First-principles data

| compound | system | method | remark | result |
|---|---|---|---|---|
| amorphous In-Ga-Zn-O (In:Ga:Zn = 3:2:1) | O atom (bonded to 1 In, 1 Ga and 1 Zn; 2.70 Å from the defect) at an O vacancy holding one H (charge +1; as H on metal; the missing O was bonded to 1 In, 2 Ga and 1 Zn; nearest metals Ga at 1.8 Å, In at 2.0 Å, Ga at 2.6 Å, Zn at 3.1 Å and Ga at 3.2 Å) | r²SCAN | such values missed their lab check; a learned potential made the glass | ¹⁷O C_Q 5.68 MHz; asymmetry parameter η of the electric field gradient tensor 0.64 |
| amorphous In-Ga-Zn-O (In:Ga:Zn = 5:1:3) | O atom (bonded to 2 In and 2 Zn; 2.85 Å from the defect) at an O vacancy holding two H (charge +2; as one H on metal and a hydroxyl; the missing O was bonded to 2 In and 2 Zn; nearest metals In at 1.9 Å, Zn at 2.1 Å, Zn at 2.2 Å, In at 2.6 Å and Zn at 3.7 Å) | r²SCAN | such values missed their lab check; a learned potential made the glass | ¹⁷O C_Q 3.95 MHz; asymmetry parameter η of the electric field gradient tensor 0.71 |
| amorphous In-Ga-Zn oxide (In:Ga:Zn = 1:3:6) | O atom (bonded to 1 Ga and 2 Zn at 1.79 to 1.94 Å), defect-free, quenched sample 6 | r2SCAN with semicore states | such values missed their lab check; a learned potential made the glass | ¹⁷O C_Q -4.17 MHz |
| amorphous Ga2O3 | O atom (bonded to 3 Ga at 1.88 to 1.92 Å), defect-free, quenched sample 6 | r2SCAN with semicore states | such values missed their lab check; a learned potential made the glass | ¹⁷O C_Q 6.33 MHz |
| amorphous indium zinc oxide with an atomic In:Zn ratio of 2:1 | O atom (bonded to 3 In and 1 Zn; 2.76 Å from the defect) at interstitial H (charge -1; as H on metal; nearest metals Zn at 1.8 Å, In at 1.9 Å, Zn at 2.3 Å, Zn at 2.9 Å and In at 3.5 Å) | HSE06 on r2SCAN geometries | such values missed their lab check; a learned potential made the glass; usually not the lowest form at this charge | ¹⁷O C_Q -2.50 MHz |
| amorphous In-Zn oxide (In:Zn = 5:1) | O atom (bonded to 4 In; 2.43 Å from the defect) at an O vacancy (charge +2; the missing O was bonded to 4 In; nearest metals In at 2.0 Å, In at 2.5 Å, In at 2.9 Å, In at 3.0 Å and Zn at 3.2 Å) | r²SCAN | such values missed their lab check; a learned potential made the glass; includes a lasting rearrangement of the glass | ¹⁷O C_Q -3.08 MHz; asymmetry parameter η of the electric field gradient tensor 0.27 |
| amorphous indium gallium oxide with an atomic In:Ga ratio of 3:1 | O atom (neighbours Ga at 1.86 Å (which has 4 O), In at 2.07 Å (6 O), In at 2.09 Å (6 O); 2.92 Å from the defect) at an O vacancy (charge +2; the missing O was bonded to 4 In; nearest metals In at 2.5 Å, In at 2.6 Å, In at 2.7 Å, In at 2.8 Å and Ga at 2.9 Å) | r²SCAN | such values missed their lab check; a learned potential made the glass | ¹⁷O C_Q 4.65 MHz; asymmetry parameter η of the electric field gradient tensor 0.34 |
| amorphous gallium zinc oxide with an atomic Ga:Zn ratio of 1:2 | O atom (bonded to 1 Ga and 2 Zn; to 1 Ga and 3 Zn without the defect; 2.14 Å from the defect) at an O vacancy (charge +2; the missing O was bonded to 2 Ga and 2 Zn; nearest metals Zn at 2.1 Å, Ga at 2.2 Å, Ga at 2.5 Å, Zn at 2.6 Å and Zn at 3.1 Å) | r²SCAN | such values missed their lab check; a learned potential made the glass; includes a lasting rearrangement of the glass | ¹⁷O C_Q 4.07 MHz; asymmetry parameter η of the electric field gradient tensor 0.45 |
| amorphous In-Ga-Zn-O (In:Ga:Zn = 2:1:1) | O atom (neighbours Ga at 2.03 Å (which has 5 O), In at 2.11 Å (5 O), In at 2.14 Å (5 O), In at 2.24 Å (4 O); 2.49 Å from the defect) at an O vacancy holding one H (charge +1; as H on metal; the missing O was bonded to 3 In; nearest metals In at 1.9 Å, In at 2.1 Å, In at 2.3 Å, In at 3.1 Å and Ga at 3.3 Å) | r²SCAN | such values missed their lab check; a learned potential made the glass; the sign means little, as η is near 1 | ¹⁷O C_Q 1.71 MHz; asymmetry parameter η of the electric field gradient tensor 0.90 |
| amorphous In-Ga-Zn-O (In:Ga:Zn = 1:2:1) | O atom (of a hydroxyl; neighbours Ga at 2.03 Å (which has 5 O), Zn at 2.04 Å (4 O), In at 2.16 Å (6 O); H at 0.994 Å; 0.99 Å from the defect) at interstitial H (charge +1; as a hydroxyl; nearest metals Zn at 2.4 Å, Ga at 2.5 Å, In at 2.7 Å, Zn at 2.8 Å and Zn at 2.9 Å) | LAK on r2SCAN geometries | such values missed their lab check; a learned potential made the glass | ¹⁷O C_Q -5.30 MHz; asymmetry parameter η of the electric field gradient tensor 0.26 |
| amorphous indium gallium oxide with an atomic In:Ga ratio of 1:5 | O atom (bonded to 3 Ga; 1.82 Å from the defect) at an O vacancy holding one H (charge +1; as H on metal; the missing O was bonded to 3 Ga; nearest metals Ga at 1.8 Å, Ga at 2.0 Å, Ga at 2.1 Å, Ga at 3.1 Å and Ga at 3.6 Å) | LAK on r2SCAN geometries | such values missed their lab check; a learned potential made the glass | ¹⁷O C_Q 5.51 MHz |
| amorphous In-Ga-Zn oxide (In:Ga:Zn = 1:4:1) | O atom (bonded to 1 In and 2 Ga; 2.92 Å from the defect) at an O vacancy holding two H (charge 0; as two H on metals; the missing O was bonded to 1 In, 1 Ga and 1 Zn; nearest metals Ga at 1.7 Å, Zn at 2.1 Å, In at 2.3 Å, Ga at 3.3 Å and Ga at 3.7 Å) | r²SCAN | such values missed their lab check; a learned potential made the glass | ¹⁷O C_Q 6.03 MHz; asymmetry parameter η of the electric field gradient tensor 0.15 |
| amorphous InGaZnO4 (cooled at 3 K/ps) | O atom (bonded to 2 In, 1 Ga and 1 Zn; 3.96 Å from the defect) at interstitial H (charge -1; as a hydroxyl; nearest metals Zn at 2.5 Å, In at 2.6 Å, In at 2.7 Å, In at 2.7 Å and In at 2.7 Å) | HSE06 on r2SCAN geometries | such values missed their lab check; a learned potential made the glass; metals trap two of the electrons, and in HSE06 such forms are almost never as stable as charge +1; includes a lasting rearrangement of the glass | ¹⁷O C_Q 2.38 MHz |
| amorphous In-Ga-Zn-O (In:Ga:Zn = 1:1:2) | O atom (bonded to 3 In and 1 Zn; 2.89 Å from the defect) at interstitial H (charge -1; as a hydroxyl; nearest metals Zn at 2.4 Å, In at 2.6 Å, In at 2.7 Å, Ga at 2.9 Å and Zn at 2.9 Å) | r²SCAN | such values missed their lab check; a learned potential made the glass; it may ionize in a larger cell; metals trap two of the electrons, and in HSE06 such forms are almost never as stable as charge +1; includes a lasting rearrangement of the glass | ¹⁷O C_Q -2.08 MHz; asymmetry parameter η of the electric field gradient tensor 0.36 |
| amorphous indium gallium oxide with an atomic In:Ga ratio of 1:2 | O atom (bonded to 3 Ga; 3.18 Å from the defect) at an O vacancy with one H 2.7 Å away (charge -1; as H on metal; the missing O was bonded to 1 In and 2 Ga; the metals nearest to the vacant site are Ga at 0.8 Å, In at 2.3 Å, Ga at 2.8 Å, Ga at 3.2 Å and Ga at 3.5 Å) | r²SCAN | such values missed their lab check; a learned potential made the glass; metals trap two of the electrons, and in HSE06 such forms are almost never as stable as charge +1 | ¹⁷O C_Q 5.61 MHz; asymmetry parameter η of the electric field gradient tensor 0.17 |
| amorphous In-Ga-Zn-O (In:Ga:Zn = 2:3:1) | O atom (bonded to 2 In and 1 Ga; 3.26 Å from the defect) at an O vacancy (charge +2; the missing O was bonded to 2 In and 2 Ga; nearest metals Ga at 2.2 Å, In at 2.4 Å, In at 2.5 Å, Ga at 3.0 Å and Ga at 3.3 Å) | r²SCAN | such values missed their lab check; a learned potential made the glass | ¹⁷O C_Q 4.86 MHz; asymmetry parameter η of the electric field gradient tensor 0.62 |